RPA+ on r2SCAN's orbitals predicts that vacancy-mediated Y diffusion on the Hf sublattice in monoclinic hafnium oxide (-5 charge state) (remark: The guest and the vacancy have formal charges of one sign, so they may repel, and be kept together only by the definition; this method missed its lab check) has a migration barrier (along [0 0 1]) of 2.59 eV.
r²SCAN predicts that Mn_i diffusion in zinc-blende gallium phosphide (F-43m, No. 216) (+2 charge state, unpaired electrons: 5) has a migration barrier (in all three dimensions) of 0.92 eV.
r²SCAN predicts that Mo_i diffusion in wurtzite aluminum nitride (+2 charge state, unpaired electrons: 2) (remark: this method missed its lab check) has a migration barrier (within the (0 0 1) plane) of 2.25 eV.